DFT results

compound & symmetry & case & method & remark & E$_{form}$ [eV] \\
\hline
MgZn$_{6}$Ga$_{2}$ & Immm, orthorhombic & neutral Ga self-interstitial, supercell size: 27 atoms, reference: pure elements & DFT-PBEsol & - & 0.36 \\
KH$_{3}$O$_{2}$ & P2$_{1}$/c, monoclinic & neutral missing H atom (site 1 of 3), supercell size: 24 atoms, reference: pure elements & DFT (LDA) & doubtful: it includes the strain energy of another functional's geometry & 3.48 \\
Ir$_{6}$InAl & P4/mmm, tetragonal & neutral Ir antisite on the Al site, supercell size: 32 atoms, reference: pure elements & PET-OMat-S (machine-learned potential) & - & 0.78 \\
Mn2Fe4PdNi5 & P2/m & neutral Mn-on-Ni antisite (next to 4 Fe, 4 Mn, 2 Ni and 2 Pd), 24-atom cell, from the pure elements & DFT-PBEsol & doubtful & -0.14 \\
TiNb$_{2}$Ru$_{6}$Al$_{3}$ & I4/mmm, tetragonal & neutral missing Ru atom (next to 4 Al, 2 Nb and 2 Ti), supercell size: 24 atoms, reference: pure elements & GAM & doubtful: it includes the strain energy of another functional's geometry & 3.70 \\
La$_{4}$SnSb$_{2}$ & I$\bar{4}$2d, tetragonal & neutral Sn antisite on the Sb site, supercell size: 28 atoms, reference: pure elements & BEEF-vdW & doubtful: it includes the strain energy of another functional's geometry & 0.83 \\
Au$_{5}$Cu$_{3}$Sn$_{8}$ & P3m1, trigonal & neutral interstitial N atom, supercell size: 48 atoms, reference: pure elements & PET-OMat-S (machine-learned potential) & - & 1.85 \\
InGa2Te4 & I-4 & neutral Ga-on-In antisite, 35-atom cell, from the pure elements & AM05 & doubtful: it includes the strain energy of another functional's geometry & -0.05 \\
Hf$_{4}$TiS$_{10}$ & P$\bar{3}$m1, trigonal & neutral missing S atom (site 1 of 5), supercell size: 45 atoms, reference: pure elements & rVV10 & - & 4.02 \\
InSbSe$_{3}$ & - & neutral missing Sb atom in a sheet, supercell size: 35 atoms, reference: pure elements & PET-MAD-S 1.6 (machine-learned potential) & - & 1.68 \\
Nb3MoCo8 & P3m1 & neutral N interstitial, 36-atom cell, from the pure elements & r2SCAN+rVV10 & doubtful: it includes the strain energy of another functional's geometry & -0.28 \\
LaRu$_{2}$Ga$_{3}$ & P6/mmm, hexagonal & neutral missing La atom, supercell size: 36 atoms, reference: pure elements & DFT-PBEsol & - & 3.74 \\
Sc$_{3}$CoAu$_{2}$ & P4/mmm, tetragonal & neutral Au antisite on the Sc site (14-fold site), supercell size: 24 atoms, reference: pure elements & DFT-PBEsol & - & 0.91 \\
CuAl2Se4 & P-42m & neutral Se vacancy, 28-atom cell, from the pure elements & DFT-PBEsol & - & 1.67 \\
CrMnRuSb & F$\bar{4}$3m, cubic & neutral missing Cr atom, supercell size: 32 atoms, reference: pure elements & DFT-PBEsol & doubtful & -0.53 \\
Ti$_{6}$TaAlC$_{4}$ & P$\bar{6}$m2, hexagonal & neutral Ti antisite on the Ta site, supercell size: 48 atoms, reference: pure elements & DFT-HSE06 & doubtful: it includes the strain energy of another functional's geometry & -0.11 \\
La$_{2}$Ir$_{4}$InAs$_{3}$ & P$\bar{4}$m2, tetragonal & neutral interstitial He atom, supercell size: 30 atoms, reference: pure elements & DFT-r2SCAN & - & 1.96 \\
Mg$_{2}$Zn$_{5}$STe$_{6}$ & R3m, rhombohedral & neutral missing Te atom (site 6 of 6), supercell size: 42 atoms, reference: pure elements & DFT-PBEsol & - & 3.08 \\
La$_{2}$RhSi$_{3}$ & P6/mmm, hexagonal & neutral Si antisite on the Rh site, supercell size: 24 atoms, reference: pure elements & DFT-HSE06 & doubtful: it includes the strain energy of another functional's geometry & 1.82 \\
Ti$_{4}$Ta$_{3}$NbC$_{8}$ & P$\bar{1}$, triclinic & neutral Nb antisite on the Ta site (site 1 of 2), supercell size: 32 atoms, reference: pure elements & DFT-HSE06 & doubtful: it includes the strain energy of another functional's geometry & 0.20 \\
HfPt$_{6}$Ag & P4/mmm, tetragonal & neutral missing Pt atom (next to 4 Ag and 8 Pt), supercell size: 32 atoms, reference: pure elements & r2SCAN+SOC & doubtful: it includes the strain energy of another functional's geometry & 1.46 \\
La3Ga3Al & P-1 & neutral Al vacancy, 28-atom cell, from the pure elements & DFT-PBEsol & - & 1.73 \\
Ru$_{2}$Co$_{3}$NiAl$_{6}$ & Pmmm, orthorhombic & neutral Al antisite on the Co site (site 1 of 2), supercell size: 24 atoms, reference: pure elements & DFT-PBEsol & - & 1.29 \\
GaAl$_{6}$P$_{4}$As$_{3}$ & R3m, rhombohedral & neutral missing As atom (site 1 of 3), supercell size: 42 atoms, reference: pure elements & SOGGA & doubtful: it includes the strain energy of another functional's geometry & 3.65 \\